compound, space group, system, functional, remark, net magnetic moment μ [μB per atom]
NiPS3, -, 2D slab, revPBE, not the ground state, 0.40
CrCaCl5, "C2/c, monoclinic", spins alternating (001) planes, DFT (PBE), -, 0.00
TiCoY2O6, "Fm-3m, cubic", -, rev-vdW-DF2+U, -, 0.08
B2 NiMn, Pm-3m, on the lattice of NiGa, PW91, -, 2.18
Co2NiMn, I4/mmm, on the lattice of Co2NiAl, DFT (PBE), -, 1.75
Co2PbSb3O8, Ama2, -, PBE+U, -, 0.00
MnFeCoNi5, Pmm2, -, DFT (PBEsol), -, 1.30
Sn2FeNaO6, "C2/c, monoclinic", -, DFT (PBEsol), not the ground state, 0.50
VTaPdS6, -, 2D slab, DFT-LDA, -, 0.19
Ni2RuCoZr2Si4, "C222, orthorhombic", -, DFT (PBE), -, 0.06
Li2Fe3TeO8, P63mc, +4.5% biaxial strain in the (0001) plane, r2SCAN meta-GGA, -, 1.00
VCuCa2F10, "P-1, triclinic", -, PBE+U, -, 0.00
Ir3Mn3La2Ge4, "P2/m, monoclinic", "+1.5% biaxial strain in the (001) plane, other dimensions held", DFT (PBEsol), -, 0.58
Ni6CoMn, "C2/m, monoclinic", -0.5% biaxial strain in the (001) plane, DFT (PBEsol), -, 1.08
FeCo3, "Pm-3m, cubic", -, WC, -, 1.81
CoNiO2, P2/m, +2.4% biaxial strain in the (100) plane, DFT (PBE), -, 0.00